Computed values

According to r2SCAN, LaOSbZn [P4/nmm] (temp. 300 K) has a lattice thermal conductivity (a) of 4.8 W/(m K), a lattice thermal conductivity (b) of 4.8 W/(m K) and a lattice thermal conductivity (c) of 1.4 W/(m K).